DFT results

Q: What does r²SCAN give for Li₆MgI₈ (Fm-3m, #225)?
A: The heat of formation is -1.34 eV per atom.

Task: estimate the PBEsol+DMFT at 600 K with a fixed double counting, paramagnetic result for Mg₄HfPd₁₅ (P4/mmm, #123).
Answer: Eg (DMFT, paramagnetic) 0.0 eV, DMFT quasiparticle mass enhancement m*/mb 1.04, electronic specific heat coefficient γ per formula unit from dynamical mean-field theory 25.9 mJ/(mol K²), largest instantaneous local magnetic moment along one axis from DMFT 0.72 Bohr magnetons and max. long-lived local moment mz (DMFT, PM phase) 0.05 Bohr magnetons

Task: estimate the r²SCAN result for Ru₄B (P6₃/mmc, #194).
Answer: ρ 11.29 g/cm3, energy relative to competing phases 123 meV atom⁻¹, cohesion energy 6.29 eV per atom and DOS(EF) 0.69 per eV per atom

Q: What does r2SCAN+DMFT at 600 K with a fixed double counting, paramagnetic give for YFeSi (P4/nmm) (double counting: fixed, bands: r2scan, kelvin: 600)?
A: The Eg (DMFT, paramagnetic) is 0.0 eV, the max. long-lived local moment mz (DMFT, PM phase) is 1.20 Bohr magnetons and the largest instantaneous local magnetic moment along one axis from DMFT is 2.07 Bohr magnetons.

Q: What does r2SCAN+rVV10 give for Cr₂SiBi (P-1, #2)?
A: The ρ is 7.76 g/cm3, the energy relative to competing phases is 100 meV atom⁻¹, the cohesion energy is 3.78 eV per atom and the DOS(EF) is 0.53 per eV per atom.

Q: What does r²SCAN give for Ba3Sc2N4 (Pnna)?
A: The heat of formation is -1.20 eV per atom.

Q: What does r²SCAN give for the half-Heusler LiInGe (110) surface (F-43m, #216)?
A: The WF is 3.76 eV.

Task: estimate the r2SCAN+U result for Ca3Co2O5 (Amm2).
Answer: magnetic moment 0.00 Bohr magnetons per atom